Y6In2N (yttrium indium nitride) in Fm-3m
functional: r²SCAN
formation energy: -0.76 eV per atom

Cs2PdC2 in P-3m1
functional: r²SCAN
formation energy: -0.05 eV per atom